{"compound": "In5N3As2", "space_group": "I4/mmm", "method": "rSCAN", "calculated band gap [eV]": 0.00}
{"compound": "Sc5Fe4Cu", "space_group": "P4/mmm", "method": "GGA-PBEsol", "volume [Å³ per atom]": 15.0}
{"compound": "HgZn5S5Se", "space_group": "P3m1", "system": "uniaxial strain ε = -1.6% along [0001]", "method": "r²SCAN", "onset of strong absorption (10 per μm) [eV]": 3.443, "reflectance at 589 nm [%]": 20.14, "refractive index at 589 nm": 2.623, "extinction coefficient at 589 nm": 0.116, "refractive index at 193 nm": 2.429, "extinction coefficient at 193 nm": 1.848}
{"compound": "Ge3Sn4", "space_group": "C2/m", "method": "r²SCAN", "density [g/cm³]": 6.562, "mean distance to the nearest neighbour [Å]": 2.849, "lattice constant a [Å]": 7.146, "lattice constant b [Å]": 4.129, "lattice constant c [Å]": 12.12, "β of the conventional cell [°]": 101.5}
{"compound": "Pt4PdNi5 intermetallic", "space_group": "P4/mmm", "method": "LDA", "orbital moment of the most magnetic element [μB]": 0.014, "Poisson's ratio (Hill average)": 0.327, "longitudinal speed of sound in a polycrystal [km/s]": 4.952, "transverse speed of sound in a polycrystal [km/s]": 2.513, "elastic Debye temperature [K]": 361.8}
{"compound": "TaSn2S3Te2Se", "space_group": "Cm", "method": "r²SCAN+rVV10", "remark": "doubtful", "density of states within about 0.2 eV of the Fermi level [states/eV per atom]": 0.328}
{"compound": "C10H7N3", "space_group": "P-1", "method": "HSE06+D3(BJ)", "calculated smallest direct gap [eV]": 3.133}
{"compound": "Zr2SiGe", "space_group": "Fm-3m", "system": "pressure: 12 GPa", "method": "optB88-vdW", "density of states within about 0.2 eV of the Fermi level [states/eV per atom]": 1.337, "mean Fermi velocity [10⁵ m/s]": 3.484}
{"compound": "Li2SnTe3", "space_group": "Imm2", "method": "GGA-PBEsol", "remark": "without LO-TO splitting", "highest zone-center phonon frequency [cm⁻¹]": 348}
{"compound": "ferroelectric orthorhombic hafnium oxide", "method": "mBJ", "hole mass (harmonic mean over directions) [m_e]": 2.117}
{"compound": "cadmium beryllium sulfide (Cd4BeS5)", "space_group": "I-4m2", "method": "r²SCAN", "hole mass (harmonic mean over directions) [m_e]": 0.404, "shear modulus (Hill average) [GPa]": 21.16, "Young's modulus (Hill average) [GPa]": 57.39, "elastic constant C11 [GPa]": 97.58, "elastic constant C12 [GPa]": 37.74}
{"compound": "Ta2Co2Al intermetallic", "space_group": "P4/mbm", "system": "(001)-plane biaxial strain: -1.5%", "method": "LDA", "volume [Å³ per atom]": 13.5}
{"compound": "NaTaO3 (sodium tantalate)", "space_group": "Pnma", "system": "pressure: 3 GPa", "experiment": "NaTaO3 (perovskite, Pnma) at ambient pressure: band gap = 4.0 eV (powder, solid-state synthesis at 850 °C)", "method": "SG4", "calculated smallest direct gap [eV]": 2.335}
{"compound": "Zn4S2SeTe", "space_group": "P3m1", "system": "-1% uniaxial strain along [0001]", "method": "GLLB-SC", "mean electron effective mass [electron masses]": 0.17}
{"compound": "Cs2PdIClBr2", "space_group": "Pm", "method": "GGA-PBEsol", "hole mass (harmonic mean over directions) [m_e]": 2.281, "shear modulus (Hill average) [GPa]": 5.72, "Young's modulus (Hill average) [GPa]": 14.28, "Poisson's ratio (Hill average)": 0.249, "longitudinal speed of sound in a polycrystal [km/s]": 2.058}
{"compound": "W3Al", "space_group": "P4/mmm", "method": "GGA-PBEsol", "formation energy [eV per atom]": 0.14}
{"compound": "Na5AgAs2S8", "space_group": "Pm", "system": "uniaxial strain ε = -0.75% along [010]", "method": "r²SCAN+D3(BJ)", "calculated smallest direct gap [eV]": 2.122}
{"compound": "V2TiS4Se2", "space_group": "P3m1", "method": "rev-vdW-DF2", "formation energy [eV per atom]": -0.98}
{"compound": "strontium lead bismuth oxide (SrPbBi4O8)", "space_group": "Cm", "method": "HSE06+D3", "calculated band gap [eV]": 3.18}
{"compound": "lanthanum nickel antimonide (LaNi4Sb2)", "space_group": "R-3m", "method": "HISS", "density of states within about 0.2 eV of the Fermi level [states/eV per atom]": 0.397}
{"compound": "rubidium mercury scandium telluride (RbHg2ScTe4)", "space_group": "I222", "system": "+1.5% shear deformation between [010] and [100]", "method": "MACE-MPA-0 (machine-learned potential)", "energy relative to the unstrained cell [meV/atom]": 0.258, "shear stress [GPa]": 0.128}
{"compound": "Hf5TiRh8In2 intermetallic", "space_group": "P2/m", "method": "HISS", "calculated band gap [eV]": 0.00}
{"compound": "Zn8AlGa", "space_group": "C2/m", "method": "HISS", "density of states within about 0.2 eV of the Fermi level [states/eV per atom]": 0.234}
{"compound": "ScB4N5", "space_group": "Imm2", "method": "RPA@r²SCAN", "formation energy [eV per atom]": -1.00}